Simulation summary

Formula  Symmetry  Case  Theory  Remark  Result
Pt interstitial in a-Al2O3  -  charge -1, Fermi level at mid-gap, mean over cells' lowest sites  DD-PBE0 on r²SCAN geometries  not checked against measurements; a learned potential made the glass  solution energy relative to a free Pt atom -0.17 eV
initially bare Nb(110), after adsorbing 4.3 S per nm²  -  removal of one surface atom as Nb(g), 0.92 nm² cell  rev-vdW-DF2//r²SCAN+rVV10  not checked against measurements; an upper bound  energy of removal at the most favourable site found, using surface ligands where any are needed 8.53 eV
the reaction Ir(CH3C(O)CHC(CH2)O)(acac)* → Ir(acac)* + CH3C(O)CHC(CH2)O* on Ir(100)  -  acac: acetylacetonate  harmonic transition-state theory on rev-vdW-DF2  this method missed its lab check on barriers; the barrier may be far too high, as the path may not begin at the reactant's lowest pose  log10 kf(200 °C) in s⁻¹ 1.5; log10 kf(300 °C) in s⁻¹ 3.9; log10 kf(400 °C) in s⁻¹ 5.5; log10 of the reverse rate constant in s⁻¹ at 300 °C, per site at unit coverages 2.5
pre-reactive complex for gas-phase ligand exchange between Al(C2H5)3 and SiCl(CH3)3 to form Al(C2H5)2Cl and Si(CH2CH3)(CH3)3  -  singlet  PBE0-D3(BJ)//ωB97X-D3(BJ)  not checked against measurements  H(298 K) − ΣH(free reactants, 298 K) -41.1 kJ/mol
SiO2 (amorphous, surface OH: 4.1 nm⁻²)  -  gain peak (mostly the O-H stretch of hydrogen-bonded OH bonded to Si; the lower in wavenumber of 2 such) in the infrared difference spectrum (after less before, reacting groups only, field normal to the surface, 20 cm-1 line width) of the step O-H* + SiMe3(NEt2) → O-SiMe2(NEt2)* + CH4, 1.5 nm² cell  r²SCAN+rVV10  not checked against measurements; one small patch, and a learned potential made the glass; the product may have lower forms  IR intensity gain per cell, expressed as a single line of equal peak height 220 km/mol
hydroxylated m-HfO2(-111) with 2.3 terminal and 2.3 bridging OH groups per nm²  -  reaction O-H* + FeCp2 → O-Fe(C5H5)* + CpH (first ligand exchange), 1.31 nm² cell  rev-vdW-DF2//r²SCAN+rVV10  not checked against measurements  adsorption energy before reaction, E(adsorbed) − E(separated) -0.67 eV; reaction energy from separated reactants to separated products 1.73 eV; overall reaction energy at the best site found, separated reactants to separated products 1.23 eV
F-decorated V_O near the interface between Al2SiO5 and GaN(0001)  -  0.8 Å into the amorphous Al2SiO5 from interface 1, the Ga face, (0001), of GaN against Al2SiO5  HISS  one site in one model; a lower structure may be missing; not checked against measurements  ΔE_rxn for passivation at EF = (EC + EV)/2 of GaN (molecular F2 reservoir, negative = exothermic) -4.79 eV; reaction energy of passivation by HF with 1/2 H2 released (negative if exothermic), EF at mid-gap of GaN -1.74 eV
gas-phase oxidative addition Ru(Me-amd)2(CO) + HI → RuH(Me-amd)2I(CO)  -  Me-amd: N,N'-dimethylacetamidinate  ωB97M-V//ωB97X-D3(BJ)  this method missed its lab check on transition metals' reaction enthalpies; the path may end in a higher isomer of the product  ΔH of reaction at 298 K -86.9 kJ/mol; molar Gibbs energy change on reaction at 100 °C and a pressure of 1 bar -23.3 kJ/mol; molar Gibbs energy change on reaction at 200 °C and a pressure of 1 bar -7.0 kJ/mol; molar Gibbs energy change on reaction at 300 °C and a pressure of 1 bar 9.1 kJ/mol; molar Gibbs energy change on reaction at 400 °C and a pressure of 1 bar 25.0 kJ/mol
nickel disilicide  Fm-3m  Na_i  optB86b-vdW on r²SCAN geometries  not checked against measurements  solution energy of Na relative to bulk Na 2.99 eV
amorphous In-Ga-Zn oxide (In:Ga:Zn = 1:1:4)  -  Zn atom (neighbours O at 1.91, 2.04 and 2.16 Å; H at 1.65 Å; nearest metal Zn at 2.76 Å; 1.65 Å from the defect) at an O vacancy with one H 2.1 Å away (charge -1; as H on metal; the missing O was bonded to 1 Ga and 2 Zn; the metals nearest to the vacant site are Ga at 1.5 Å, Zn at 1.6 Å, Zn at 1.9 Å, Ga at 3.3 Å and Zn at 3.4 Å)  HSE06 ΔSCF on r²SCAN geometries  not checked against measurements; a learned potential made the glass; it may ionize in a larger cell; metals trap two of the electrons, and in HSE06 such forms are almost never as stable as charge +1; without the cell's charged background, about 0.2 eV higher per unit of positive charge  Zn 2p chemical shift in binding energy, referenced to the average of all Zn sites in the defect-free film 0.02 eV
F adatom on Al/Rh-terminated RhAl(110) with 5.9 Al(CH3) per nm² preadsorbed  -  1.01 nm² cell  rev-vdW-DF2  this method missed its lab check on clean surfaces; the surface itself rearranges  ΔE_ads (negative for stable adsorption) -5.17 eV; weakening of adsorption relative to the clean surface (positive if weaker) -0.45 eV
O vacancy with 2 added H atoms near the amorphous La2O3/amorphous SiO2 interface  -  0.5 Å into the amorphous La2O3 from interface 1  DFT-r2SCAN  one site in one model; not checked against measurements  −ΔE for the capture of 2 free H atoms, with q = +1 before and after capture 5.15 eV
diamond cubic elemental silicon  Fd-3m  Fe_i-Au_Si pair, charge 0, spin 3/2, about Cs symmetry, nucleus: Si with 4 Si at 2.34 to 2.41 Å and 1 Fe at 2.40 Å, 2.4 Å from the atom with the most spin, mean of 2 alike  PBEsol on HSE06 geometries  another electronic state than HSE06's; not a gapped ground state in this method; the isotropic part lacks core polarization  isotropic HFCC of ²⁹Si 0.68 MHz; b(²⁹Si) (A∥ = a + 2b) 2.03 MHz
hydrogen-terminated 4H-SiC(0001) with a single Si–H bond on every outermost Si atom  -  Cl atom (in ClF, which has no bond to the surface; bonded to F) of reacted ClF3 (split into ClF (with no bond to the surface) and 2 × F (on Si)), coverage 1.02 per nm²  r²SCAN ΔSCF on r²SCAN+rVV10 geometries  not checked against measurements; other products may be lower; less sure, as electrons probably drifted into a level that the hole pulls down; a charge-transfer final state, so the main line may lie higher  Cl 2p3/2 binding energy shift relative to Cl bonded to 3 F in gas-phase ClF3 -7.85 eV; screening term in ΔEB(Cl 2p3/2) relative to Cl bound to 3 F in ClF3(g) -2.62 eV
aqueous cleavage of the Si-O bond of Si-OH at a corner of the cage Si4O6, whose other corners bear H (a cluster model of SiO2) by water  -  3 further explicit waters, in pure water, associative path  PBE0-D3(BJ)/SMD//B3LYP-D4  this method missed its lab check  product-complex free energy at 25 °C, referenced to the free reactants 9.8 kJ/mol
B1 lead sulphide  -  Li_Pb  DD-RSH-CAM  this method missed its lab check  highest stable charge state 0.00 e; minimum stable charge q_min -1 e
one S atom on free-standing graphene with a single C vacancy whose 3 rim atoms are replaced by N  -  -  transition-state theory on rev-vdW-DF2 on r²SCAN+rVV10 geometries  not checked against measurements; bonds of the sheet break open; the atom probably desorbs more easily than it passes; rough, by a factor of ten or more; no tunnelling  log10 of the rate constant in s⁻¹ for crossing the barrier through the sheet from the landing site at 25 °C -37.0; log10 of the rate constant in s⁻¹ for crossing the barrier through the sheet from the landing site at 400 °C -9.3
inward F diffusion at stepped Rh(211)  -  1.4 F atoms/nm², from its most stable site up to 2.15 Å deep to that 2.15 to 4.3 Å deep  rev-vdW-DF2  not checked against measurements; a host atom moved far off its site; the saddle leads to a state with a displaced host atom; not the effective barrier, as the route passes a lower minimum that would trap the atom  saddle-point energy relative to the initial site, ZPE not included 1.56 eV
MgO  Fm-3m  Ga on Mg's site next to a vacancy of Mg, charge 0, spin 1/2, about Cs symmetry, nucleus: O with 5 Mg at 2.00 to 2.05 Å, 3.05 Å from the atom with the most spin  r²SCAN on HSE06 geometries  HSE06, which gave the structure, may spread the hole too far  ¹⁷O CQ 0.94 MHz; integrated spin magnetization in the atom's Voronoi volume 0.059 electrons
splitting of surface-bound AlH3(N(CH3)3) into surface-bound AlH3 and N(CH3)3 fragments on the Al-terminated (100) face of NiAl  -  -  harmonic transition-state theory on rev-vdW-DF2  this method missed its lab check on barriers  log10 kf(200 °C) in s⁻¹ 3.9; log10 kf(300 °C) in s⁻¹ 5.7; log10 kf(400 °C) in s⁻¹ 7.0; log10 of the reverse rate constant in s⁻¹ at 300 °C, per site at unit coverages 6.7; log10 of the reactive sticking coefficient at 300 °C 0.0
molybdenum  Im-3m  Si-F complex (substitutional Si and off-center substitutional F on two Mo sites), 108-site supercell  RPBE on rescaled r²SCAN geometries  the same calculation in r2SCAN missed its lab check on indium's pairs in Cu and Ag; may include binding to the vacancy beside F  binding energy (most stable structure identified, positive for attraction and negative for repulsion) 0.310 eV
polar orthorhombic (Pca21) HfO2 with Sc on 6.25% of the cation sites and compensating vacancies on 1.56% of the O sites  -  clamped to the polar phase's (001) plane at +2% biaxial strain, in its own lowest orientation, one quasi-random Hf30Sc2O63 cell  DFT-PBEsol  not checked against measurements  ΔE vs. polar Pca21 film -14.1 meV per formula unit
amorphous InGaZnO_x (In/Ga/Zn molar ratio 3/2/1)  -  O atom (neighbours Ga at 1.84 Å (which has 4 O), Zn at 1.91 Å (4 O), Zn at 1.92 Å (5 O)), defect-free, quenched sample 4, 1 eV broadening, energy scale calibrated to ZnO's measured peak  LAK with a full core hole on r²SCAN geometries  not checked against measurements; a learned potential made the glass  O K-edge XANES peak height (absolute cross section, peak 1 of 3) 1.08 Mb; O K-edge XAS peak cross-section (peak 2 of 3) 0.86 Mb; O K-edge absorption cross section at the 3rd of 3 peaks 0.48 Mb
wurtzite aluminium nitride  -  V_N-Sc_Al pair, charge +2, spin 1/2, about Cs symmetry  DD-PBE0 on HSE06 geometries  -  sum of Al atomic spin populations 0.51 electrons; sum of N atomic spin populations 0.24 electrons; sum of Sc atomic spin populations 0.24 electrons